Crystal  Case  Method  Remark  Result
amorphous In-Ga-O (In:Ga = 3:1) containing one interstitial O₂ molecule  at a site beside a void where it rests at charge 0 as a triplet O2 molecule, with O bonded to no metal, and O bonded to In at 2.49 Å, Fermi level at the conduction band minimum, against O2 gas  HSE06  a learned potential made the glass; not checked against measurements, and a related check on crystals missed; without dispersion; one site in one model  E_f (q = 0) 1.19 eV; E_f (q = -1) 0.92 eV; E_f (q = -2) 0.99 eV
CN on the N/Ti-terminated (100) surface of TiN  -  rev-vdW-DF2  this method missed its lab check  formation energy E_f with respect to gaseous CH₄, NH₃ and H₂ 2.32 eV